Q: What does r2SCAN+rVV10 shifted to the HSE06 gap give for C32H32N2O4S4 in P-1?
A: The long-wavelength refractive index is 2.04, the clamped-ion dielectric permittivity ε(∞) is 4.18, the RI at 589 nm is 2.35, the birefringence in the long-wavelength limit is 0.933, the birefringence at 589 nm is 1.801 and the optical absorption edge at 1 μm⁻¹ (direct transitions only) is 1.85 eV.

Task: estimate the r2SCAN+rVV10 shifted to the HSE06 gap result for C14H38N8NiO12 in P-1.
Answer: long-wavelength refractive index 1.65, clamped-ion dielectric permittivity ε(∞) 2.72, RI at 589 nm 1.68, birefringence in the long-wavelength limit 0.216, birefringence at 589 nm 0.248 and Abbe coefficient 28

Task: estimate the r2SCAN+rVV10 shifted to the HSE06 gap result for Tl3NdDy2Te6 in C2/m.
Answer: long-wavelength refractive index 3.01, clamped-ion dielectric permittivity ε(∞) 9.09, RI at 589 nm 3.55, birefringence in the long-wavelength limit 0.050, birefringence at 589 nm 0.042 and optical absorption edge at 1 μm⁻¹ (direct transitions only) 2.25 eV

Q: What does r2SCAN shifted to the HSE06 gap give for Cs$_3$Ca$_2$PbF$_9$ in P$\bar{3}$m1?
A: The long-wavelength refractive index is 1.57, the clamped-ion dielectric permittivity ε(∞) is 2.46, the RI at 589 nm is 1.58, the birefringence in the long-wavelength limit is 0.000, the birefringence at 589 nm is 0.000 and the Abbe coefficient is 57.